Relaxed structures from a DFT study of CH3C(O)2CHC(CH)O adsorbed on Ir(100)

They can include metastable forms and reference structures, such as a clean host or a free molecule. Learned potentials proposed many of the starting structures, and made any amorphous part.

A slab (C5H5Ir80O3), relaxed in rev-vdW-DF2 with the first 48 atoms held:
93
Lattice="10.9144 0 0 0 10.9144 0 0 0 25" pbc="T T F"
Ir 0 0 6
Ir 2.729 0 6
Ir 5.457 0 6
Ir 8.186 0 6
Ir 0 2.729 6
Ir 2.729 2.729 6
Ir 5.457 2.729 6
Ir 8.186 2.729 6
Ir 0 5.457 6
Ir 2.729 5.457 6
Ir 5.457 5.457 6
Ir 8.186 5.457 6
Ir 0 8.186 6
Ir 2.729 8.186 6
Ir 5.457 8.186 6
Ir 8.186 8.186 6
Ir 1.364 1.364 7.929
Ir 4.093 1.364 7.929
Ir 6.822 1.364 7.929
Ir 9.55 1.364 7.929
Ir 1.364 4.093 7.929
Ir 4.093 4.093 7.929
Ir 6.822 4.093 7.929
Ir 9.55 4.093 7.929
Ir 1.364 6.822 7.929
Ir 4.093 6.822 7.929
Ir 6.822 6.822 7.929
Ir 9.55 6.822 7.929
Ir 1.364 9.55 7.929
Ir 4.093 9.55 7.929
Ir 6.822 9.55 7.929
Ir 9.55 9.55 7.929
Ir 0 0 9.859
Ir 2.729 0 9.859
Ir 5.457 0 9.859
Ir 8.186 0 9.859
Ir 0 2.729 9.859
Ir 2.729 2.729 9.859
Ir 5.457 2.729 9.859
Ir 8.186 2.729 9.859
Ir 0 5.457 9.859
Ir 2.729 5.457 9.859
Ir 5.457 5.457 9.859
Ir 8.186 5.457 9.859
Ir 0 8.186 9.859
Ir 2.729 8.186 9.859
Ir 5.457 8.186 9.859
Ir 8.186 8.186 9.859
Ir 1.385 1.37 11.837
Ir 4.105 1.364 11.82
Ir 6.83 1.371 11.805
Ir 9.552 1.368 11.795
Ir 1.374 4.085 11.829
Ir 6.802 4.079 11.832
Ir 9.548 4.099 11.799
Ir 1.375 6.829 11.83
Ir 4.085 6.835 11.84
Ir 6.828 6.813 11.801
Ir 9.545 6.815 11.801
Ir 1.363 9.535 11.821
Ir 9.54 9.543 11.799
Ir 4.092 9.554 11.821
Ir 6.807 9.56 11.829
Ir 4.086 4.07 11.851
Ir 8.205 0.001 13.627
Ir 10.888 -0.001 13.62
Ir 8.207 2.73 13.628
Ir 10.883 2.729 13.633
Ir 2.721 5.454 13.644
Ir 5.462 5.475 13.644
Ir 8.188 5.458 13.636
Ir 10.902 5.457 13.634
Ir 8.192 8.178 13.63
Ir 10.875 8.182 13.63
Ir 2.683 0.011 13.654
Ir 2.697 2.735 13.731
Ir 5.499 2.775 13.697
Ir 2.671 8.147 13.735
Ir 5.472 8.169 13.697
Ir 5.504 10.859 13.775
C 5.079 9.454 15.241
O 5.177 1.4 15.254
C 3.641 9.671 15.579
C 3.082 0.1 15.725
O 3.133 2.48 15.664
O 2.875 8.614 15.754
C 3.896 1.383 16.017
H 5.765 9.443 16.102
H 2.124 0.12 16.262
C 4.298 1.507 17.481
H 4.861 2.439 17.62
H 4.929 0.657 17.774
H 3.399 1.529 18.112

A slab (C5H5Ir80O3), relaxed in rev-vdW-DF2 with the first 48 atoms held:
93
Lattice="10.9144 0 0 0 10.9144 0 0 0 25" pbc="T T F"
Ir 0 0 6
Ir 2.729 0 6
Ir 5.457 0 6
Ir 8.186 0 6
Ir 0 2.729 6
Ir 2.729 2.729 6
Ir 5.457 2.729 6
Ir 8.186 2.729 6
Ir 0 5.457 6
Ir 2.729 5.457 6
Ir 5.457 5.457 6
Ir 8.186 5.457 6
Ir 0 8.186 6
Ir 2.729 8.186 6
Ir 5.457 8.186 6
Ir 8.186 8.186 6
Ir 1.364 1.364 7.929
Ir 4.093 1.364 7.929
Ir 6.822 1.364 7.929
Ir 9.55 1.364 7.929
Ir 1.364 4.093 7.929
Ir 4.093 4.093 7.929
Ir 6.822 4.093 7.929
Ir 9.55 4.093 7.929
Ir 1.364 6.822 7.929
Ir 4.093 6.822 7.929
Ir 6.822 6.822 7.929
Ir 9.55 6.822 7.929
Ir 1.364 9.55 7.929
Ir 4.093 9.55 7.929
Ir 6.822 9.55 7.929
Ir 9.55 9.55 7.929
Ir 0 0 9.859
Ir 2.729 0 9.859
Ir 5.457 0 9.859
Ir 8.186 0 9.859
Ir 0 2.729 9.859
Ir 2.729 2.729 9.859
Ir 5.457 2.729 9.859
Ir 8.186 2.729 9.859
Ir 0 5.457 9.859
Ir 2.729 5.457 9.859
Ir 5.457 5.457 9.859
Ir 8.186 5.457 9.859
Ir 0 8.186 9.859
Ir 2.729 8.186 9.859
Ir 5.457 8.186 9.859
Ir 8.186 8.186 9.859
Ir 1.372 1.357 11.803
Ir 4.098 1.355 11.804
Ir 6.814 1.364 11.8
Ir 9.549 1.374 11.799
Ir 1.367 4.084 11.806
Ir 4.101 4.088 11.802
Ir 6.836 4.105 11.831
Ir 1.361 6.822 11.825
Ir 4.097 6.822 11.815
Ir 9.558 6.83 11.834
Ir 1.355 9.537 11.836
Ir 4.086 9.547 11.822
Ir 6.828 9.531 11.832
Ir 9.545 9.559 11.813
Ir 9.545 4.117 11.852
Ir 6.849 6.815 11.854
Ir 2.734 0.018 13.635
Ir 5.454 0.003 13.637
Ir 8.181 0.023 13.628
Ir 10.912 0.026 13.628
Ir 0.006 2.711 13.629
Ir 2.733 2.718 13.628
Ir 5.453 2.722 13.632
Ir 8.184 2.698 13.635
Ir 2.752 5.421 13.624
Ir 5.438 5.445 13.638
Ir 5.438 8.185 13.647
Ir 0.041 5.436 13.671
Ir 8.179 5.429 13.729
Ir 2.733 8.162 13.714
Ir 8.132 8.227 13.692
Ir 0.067 8.235 13.78
O 9.482 7.934 15.236
C 1.445 8.009 15.323
O 8.455 5.852 15.641
C 10.861 5.926 15.698
C 9.52 6.65 16.003
H 1.567 8.856 16.017
C 1.196 6.72 16.077
H 10.863 4.985 16.273
O 1.925 6.364 16.989
C 9.359 7.044 17.465
H 8.398 7.558 17.594
H 10.173 7.713 17.775
H 9.375 6.144 18.093

A slab (C5H5Ir80O3), relaxed in rev-vdW-DF2 with the first 48 atoms held:
93
Lattice="10.9144 0 0 0 10.9144 0 0 0 25" pbc="T T F"
Ir 0 0 6
Ir 2.729 0 6
Ir 5.457 0 6
Ir 8.186 0 6
Ir 0 2.729 6
Ir 2.729 2.729 6
Ir 5.457 2.729 6
Ir 8.186 2.729 6
Ir 0 5.457 6
Ir 2.729 5.457 6
Ir 5.457 5.457 6
Ir 8.186 5.457 6
Ir 0 8.186 6
Ir 2.729 8.186 6
Ir 5.457 8.186 6
Ir 8.186 8.186 6
Ir 1.364 1.364 7.929
Ir 4.093 1.364 7.929
Ir 6.822 1.364 7.929
Ir 9.55 1.364 7.929
Ir 1.364 4.093 7.929
Ir 4.093 4.093 7.929
Ir 6.822 4.093 7.929
Ir 9.55 4.093 7.929
Ir 1.364 6.822 7.929
Ir 4.093 6.822 7.929
Ir 6.822 6.822 7.929
Ir 9.55 6.822 7.929
Ir 1.364 9.55 7.929
Ir 4.093 9.55 7.929
Ir 6.822 9.55 7.929
Ir 9.55 9.55 7.929
Ir 0 0 9.859
Ir 2.729 0 9.859
Ir 5.457 0 9.859
Ir 8.186 0 9.859
Ir 0 2.729 9.859
Ir 2.729 2.729 9.859
Ir 5.457 2.729 9.859
Ir 8.186 2.729 9.859
Ir 0 5.457 9.859
Ir 2.729 5.457 9.859
Ir 5.457 5.457 9.859
Ir 8.186 5.457 9.859
Ir 0 8.186 9.859
Ir 2.729 8.186 9.859
Ir 5.457 8.186 9.859
Ir 8.186 8.186 9.859
Ir 1.362 1.358 11.799
Ir 4.102 1.372 11.829
Ir 9.531 1.378 11.832
Ir 1.366 4.089 11.795
Ir 4.113 4.088 11.837
Ir 6.833 4.093 11.82
Ir 9.559 4.086 11.805
Ir 1.354 6.828 11.799
Ir 4.091 6.837 11.821
Ir 6.82 6.817 11.821
Ir 9.535 6.812 11.828
Ir 4.103 9.543 11.83
Ir 6.813 9.537 11.84
Ir 1.359 9.557 11.801
Ir 9.557 9.559 11.802
Ir 6.814 1.388 11.851
Ir 0.002 -0.001 13.636
Ir 2.716 0.001 13.634
Ir 5.449 0.003 13.644
Ir 0.022 2.727 13.628
Ir 2.697 2.728 13.633
Ir 0.019 5.456 13.627
Ir 2.703 5.458 13.62
Ir 0.006 8.193 13.63
Ir 2.688 8.19 13.63
Ir 8.191 10.896 13.644
Ir 5.425 2.722 13.731
Ir 8.228 2.683 13.697
Ir 5.412 5.446 13.654
Ir 5.4 8.225 13.735
Ir 8.2 8.202 13.697
Ir 8.232 5.512 13.775
C 7.806 6.915 15.242
O 7.906 4.056 15.254
C 6.369 6.701 15.579
O 5.86 2.978 15.664
C 5.809 5.358 15.724
O 5.602 7.759 15.754
C 6.622 4.074 16.017
H 8.491 6.926 16.104
H 4.851 5.337 16.262
C 7.024 3.95 17.481
H 7.589 3.019 17.619
H 7.653 4.802 17.776
H 6.125 3.923 18.111
